Calculated properties

amorphous SiO2 with 4.1 OH per nm², reaction O-H* + SiH2Me2 → O-SiHMe2* + H2 (first ligand exchange), 1.45 nm² cell | transition-state theory on HSE06-D3(BJ)//r²SCAN+rVV10 (remark: r2SCAN+rVV10 missed its lab check on barriers; one patch of a glass that a learned potential made) | log10 k for the surface reaction of the adsorbed reactant (k in s⁻¹, 300 °C) -1.5 | log10 k for the surface reaction of the adsorbed reactant (k in s⁻¹, 400 °C) 0.5
amorphous sp²-BN, one Kr atom, at one cell's lowest site, centred 3.13 Å from the nearest atom of the undisturbed glass, closest contact Kr to B 3.16 Å | r²SCAN on r²SCAN+rVV10 geometries (remark: not checked against measurements; the glass is a bond-switching model) | ΔE$_{sol}$ (free gas → dissolved state, negative if exothermic) 0.08 eV